DFT (r2SCAN) predicts that H_i migration in titanium disilicide (TiSi2) (Fddd) (shortest axis a, longest axis c, hydrogen adjacent to 2 Si and 1 Ti at the highest-lying saddle point for diffusion parallel to the (001) plane) has a lower H vibrational frequency ħω normal to the jump path in a rigid host lattice of 186 meV and an upper local-mode energy ħω_⊥ of hydrogen transverse to the path (frozen host) of 187 meV.